compound; space group; system; functional; result
CrSb3O6; R3m; double counting: following, kelvin: 600; PBEsol+DMFT at 600 K; "magnetic ions' share of the states at the poorer edge of the gap by DMFT, taken as 0 if there is no gap or a wide band sets it 30 %; mean lasting moment of the Cr atoms by DMFT 2.9 μB"
Ti3Fe2Co2Sn; R-3m; double counting: fixed, kelvin: 600; PBEsol+DMFT at 600 K with a fixed double counting; magnetic ions' share of the states at the poorer edge of the gap by DMFT, taken as 0 if there is no gap or a wide band sets it 0.0 %
MgNi2P; Pnma; -; PBEsol+DMFT at 600 K with a fixed double counting; magnetic ions' share of the states at the poorer edge of the gap by DMFT, taken as 0 if there is no gap or a wide band sets it 0.0 %
intermetallic Co8Ni3Cu3; P4/mmm; u: 7.3, double counting: fixed, kelvin: 600; PBEsol+DMFT at 600 K with U = 7.3 eV and a fixed double counting; magnetic ions' share of the states at the poorer edge of the gap by DMFT, taken as 0 if there is no gap or a wide band sets it 0.0 %
AcTiO3 (actinium titanium oxide); R-3c; double counting: following, kelvin: 600; PBEsol+DMFT at 600 K; magnetic ions' share of the states at the poorer edge of the gap by DMFT, taken as 0 if there is no gap or a wide band sets it 0.0 %
CrSrTeO6; C2; u: 7.5, double counting: following, kelvin: 600; PBEsol+DMFT at 600 K with U = 7.5 eV; magnetic ions' share of the states at the poorer edge of the gap by DMFT, taken as 0 if there is no gap or a wide band sets it 72 %
LuCr2Ga4; I4/mmm; double counting: fixed, kelvin: 600; PBEsol+DMFT at 600 K with a fixed double counting; magnetic ions' share of the states at the poorer edge of the gap by DMFT, taken as 0 if there is no gap or a wide band sets it 0.0 %
B2 GaCo; Pm-3m; double counting: fixed, kelvin: 600; PBEsol+DMFT at 600 K with a fixed double counting; magnetic ions' share of the states at the poorer edge of the gap by DMFT, taken as 0 if there is no gap or a wide band sets it 0.0 %
Cu2MgO4 (copper magnesium oxide); C2/m; double counting: following, kelvin: 600; PBEsol+DMFT at 600 K; magnetic ions' share of the states at the poorer edge of the gap by DMFT, taken as 0 if there is no gap or a wide band sets it 0.0 %
Mn4Al5Si3 (manganese aluminum silicide); P4mm; double counting: fixed, kelvin: 600; PBEsol+DMFT at 600 K with a fixed double counting; "magnetic ions' share of the states at the poorer edge of the gap by DMFT, taken as 0 if there is no gap or a wide band sets it 0.0 %; mean lasting moment of the Mn atoms by DMFT 0.4 μB"
Ni4H (nickel hydride); Pm-3m; double counting: fixed, kelvin: 600; PBEsol+DMFT at 600 K with a fixed double counting; magnetic ions' share of the states at the poorer edge of the gap by DMFT, taken as 0 if there is no gap or a wide band sets it 0.0 %
WMnSi; Cmcm; double counting: fixed, kelvin: 600; PBEsol+DMFT at 600 K with a fixed double counting; "magnetic ions' share of the states at the poorer edge of the gap by DMFT, taken as 0 if there is no gap or a wide band sets it 0.0 %; mean lasting moment of the Mn atoms by DMFT 0.9 μB"
LiNi3Ga2O8 (lithium nickel gallium oxide); R-3m; double counting: following, kelvin: 600; PBEsol+DMFT at 600 K; magnetic ions' share of the states at the poorer edge of the gap by DMFT, taken as 0 if there is no gap or a wide band sets it 0.0 %
NaV2O4 (sodium vanadium oxide); C2/m; double counting: fixed, kelvin: 600; PBEsol+DMFT at 600 K with a fixed double counting; magnetic ions' share of the states at the poorer edge of the gap by DMFT, taken as 0 if there is no gap or a wide band sets it 0.0 %
MnCoSi (manganese cobalt silicide); P-62m; double counting: fixed, kelvin: 600; PBEsol+DMFT at 600 K with a fixed double counting; magnetic ions' share of the states at the poorer edge of the gap by DMFT, taken as 0 if there is no gap or a wide band sets it 0.0 %
YMn3B2 (yttrium manganese boride); P6/mmm; double counting: fixed, kelvin: 600; PBEsol+DMFT at 600 K with a fixed double counting; magnetic ions' share of the states at the poorer edge of the gap by DMFT, taken as 0 if there is no gap or a wide band sets it 0.0 %